First-principles data

With CCSD(T)//PBE0-D3(BJ), we obtain for the gas-phase reaction Li(acac) + H2O → Li(OH) + Hacac (acac: acetylacetonato) (remark: not checked against measurements) a ΔH(298 K) of reaction of 145.6 kJ/mol.
With CCSD(T)//PBE0-D3(BJ), we obtain for the gas-phase reaction Al(CH3)2F → Al(CH2)F + CH4 (remark: not checked against measurements) an enthalpy change for the reaction at 298 K of 285.2 kJ/mol.